AlN:B,Gd (12.5 and 12.5 cat%, respectively), layered hexagonal structure with the layers fixed flat, cell and ions relaxed to zero stress, single Al<sub>36</sub>B<sub>6</sub>Gd<sub>6</sub>N<sub>48</sub> SQS cell by DFT-r2SCAN (remark: not checked against measurements) -> lattice constant a 3.382 Å, lattice constant c 4.332 Å
wurtzite ZnO with Cd on 8.33% of the cation sites, (0001) film at +1% biaxial strain, one quasi-random Zn44Cd4O48 cell by DFT-r2SCAN (remark: not checked against measurements) -> lattice constant a 3.300 Å, lattice constant c 5.191 Å
zinc blende ZnO with Li on 25% of the cation sites and Al on 25% of the cation sites, stress-free, one quasi-random Zn24Li12Al12O48 cell by DFT-r2SCAN (remark: not checked against measurements) -> lattice constant a 4.445 Å
zinc blende AlN co-doped with 12.5% Mg and 4.17% W on the cation sites, cell and ions relaxed to zero stress, single Al<sub>40</sub>Mg<sub>6</sub>W<sub>2</sub>N<sub>48</sub> SQS cell by DFT-PBEsol (remark: not checked against measurements) -> lattice constant a 4.436 Å
AlN:Ca,Hf (16.7 and 16.7 cat%, respectively), layered hexagonal structure with the layers fixed flat, wz (0001) in-plane lattice, ε<sub>∥</sub> = 0%, 1 SQS, Al<sub>32</sub>Ca<sub>8</sub>Hf<sub>8</sub>N<sub>48</sub> by DFT-r2SCAN (remark: not checked against measurements) -> lattice constant a 3.302 Å, lattice constant c 4.674 Å
AlN:Mg,Zr (16.7 and 16.7 cat%, respectively), layered hexagonal structure with the layers fixed flat, wz (0001) in-plane lattice, ε<sub>∥</sub> = -2%, 1 SQS, Al<sub>32</sub>Mg<sub>8</sub>Zr<sub>8</sub>N<sub>48</sub> by r2SCAN+rVV10 (remark: not checked against measurements) -> lattice constant a 3.178 Å, lattice constant c 4.665 Å
wurtzite GaN with Ca on 16.7% of the cation sites and Zr on 16.7% of the cation sites, (0001) film at 0% biaxial strain, one quasi-random Ga32Ca8Zr8N48 cell by DFT (LDA) (remark: not checked against measurements) -> lattice constant a 3.325 Å, lattice constant c 5.239 Å
Mg+Zr co-substituted rocksalt Al<sub>0.75</sub>Sc<sub>0.25</sub>N (cation-site fractions: 4.17% Mg, 4.17% Zr), cell and ions relaxed to zero stress, single Al<sub>32</sub>Sc<sub>12</sub>Zr<sub>2</sub>Mg<sub>2</sub>N<sub>48</sub> SQS cell by DFT (LDA) (remark: not checked against measurements) -> lattice constant a 4.176 Å
AlN:B,Y (4.17 and 4.17 cat%, respectively), layered hexagonal structure with the layers fixed flat, cell and ions relaxed to zero stress, single Al<sub>44</sub>B<sub>2</sub>Y<sub>2</sub>N<sub>48</sub> SQS cell by DFT (LDA) (remark: not checked against measurements) -> lattice constant a 3.269 Å, lattice constant c 4.201 Å
perovskite BaZrO3 with 1 Y for Zr and 1 interstitial H in 8 formula units, lowest arrangement found, stress-free, space group P1, pseudocubic axes a ≤ b ≤ c by DFT (LDA) (remark: not checked against measurements) -> lattice constant a 4.147 Å, lattice constant b 4.170 Å, lattice constant c 4.189 Å, volume per formula unit 72.43 Å³, mean bond angle at the anions that join octahedra 167.3 degrees, largest deviation of a cell angle from 90° 0.5 degrees
oxygen-deficient Sc-doped rutile TiO<sub>2</sub> (2 Ti-site Sc and 1 O vacancy in 8 f.u.), lowest arrangement found, (110) film clamped to the lattice of IrO2, space group Imm2, the ideal rutile cell's axes a ≤ b by DFT (LDA) (remark: not checked against measurements; for one orientation of the dopants; the film keeps a shear from its dopants' order) -> lattice constant a 4.502 Å, lattice constant b 4.502 Å, lattice constant c 3.141 Å
layered hexagonal (held flat) AlN with Sr on 4.17% of the cation sites and Ti on 4.17% of the cation sites, stress-free, one quasi-random Al44Sr2Ti2N48 cell by DFT-PBEsol (remark: not checked against measurements) -> lattice constant a 3.346 Å, lattice constant c 4.215 Å